* clean Ru(0001) surface, Br atom (bonded to Si) of intact adsorbed SiBr4, surface coverage 0.99 nm⁻²: r²SCAN ΔSCF on r²SCAN+rVV10 geometries (remark: not checked against measurements; at best metastable, as a reacted form is lower; a charge-transfer final state, so the main line may lie higher) core-level Br 3d5/2 binding-energy shift (relative to Br bonded to Si in gaseous SiBr4, after adding the adsorbate-free surface's work function) -1.49 eV, final-state (screening) part of the Br 3d5/2 shift (relative to Br bonded to Si in gaseous SiBr4, after adding the adsorbate-free surface's work function) -2.59 eV